DFT results

r2SCAN meta-GGA gives a pair of B20-CoSi(001) leads joined through 7.8 × 10¹⁴ atoms cm⁻² of carbon (listed from the bottom up, close-packed rows parallel) (remark: this method missed its lab check; an idealized interface; a lower structure may exist) a minimum work of separation of 2.78 J/m^2. DFT (PBEsol) gives the Σ99 (771)[11̄0] STGB in FCC gold (remark: not checked against measurements; a lower structure may exist; the work of separation may be too high; may not be converged; may depend on the cell's size) a W_sep of 2.00 J/m^2. RPBE gives the Σ29 (423)[11-2] symmetric tilt grain boundary in bcc Nb (remark: not checked against measurements) a W_sep of 3.34 J/m^2. r2SCAN meta-GGA predicts that the C11b MoSi₂(110)/N/C11b MoSi₂(110) junction with 7.1 N atoms/nm² (listed from the bottom up, close-packed rows parallel) (remark: this method missed its lab check; an idealized interface) has a minimum work of separation of 2.74 J/m^2. DFT (PBEsol) gives Ru (hcp) bicrystal with a (404̄1) symmetric tilt boundary, rotation axis [12̄10] (remark: not checked against measurements) a W_sep of 5.24 J/m^2. DFT (PBEsol) gives the (112̄7) twin boundary of TaN in its WC-type structure (remark: not checked against measurements) a W_sep of 4.47 J/m^2. RPBE predicts that the Σ5 [001] asymmetric tilt CSL boundary joining the (110) and (71̄0) planes in fcc aluminum (remark: not checked against measurements) has a W_sep of 1.33 J/m^2. HSE06 hybrid DFT predicts that the (001) twin interface in beta-Ga₂O₃ (remark: not checked against measurements; the cut leaves faces that lie above the crystal's plain ones) has a W_sep of 2.52 J/m^2. DFT (PBEsol) gives the Σ7 (111) twist grain boundary in fcc Ir (remark: not checked against measurements) a W_sep of 4.46 J/m^2. RPBE predicts that the Σ41 (443)[1-10] symmetric tilt grain boundary in CsCl-type NiAl (remark: not checked against measurements) has a W_sep of 2.72 J/m^2. RPBE gives the Σ33(554) STGB with tilt axis [11̄0] in face-centred cubic Cu (remark: not checked against measurements; the work of separation may be too high; may not be converged; may depend on the cell's size) a W_sep of 1.94 J/m^2. DFT (PBEsol) gives the Σ41 (443)[1-10] symmetric tilt grain boundary in bcc Ta (remark: not checked against measurements; may depend on the cell's size) a W_sep of 4.48 J/m^2. RPBE gives the Σ51 (117)[1-10] symmetric tilt grain boundary in fluorite CoSi2 (remark: not checked against measurements; may include another fault beside the boundary; a lower structure may exist; may depend on the cell's size) a W_sep of 2.86 J/m^2. RPBE gives the Σ19 [11̄0] symmetric tilt grain boundary with (116) boundary planes in RuAl (CsCl structure) (remark: not checked against measurements; may not be converged) a W_sep of 3.27 J/m^2. DFT (PBEsol) predicts that the Σ61 (954)[-111] symmetric tilt grain boundary in bcc Mo (remark: not checked against measurements) has a W_sep of 5.19 J/m^2. r2SCAN meta-GGA gives the Σ33(441) STGB with tilt axis [11̄0] in face-centred cubic Rh (remark: not checked against measurements; a lower structure may exist; the cut leaves faces that lie above the crystal's plain ones; may depend on the cell's size) a W_sep of 4.20 J/m^2.